First-principles data

Y₂Pd₂In in P4/mbm by r²SCAN => rms group velocity of electrons at the Fermi energy 4.52 10⁵ m/s
Mn₂AgAu in I4/mmm by r²SCAN => rms group velocity of electrons at the Fermi energy 7.07 10⁵ m/s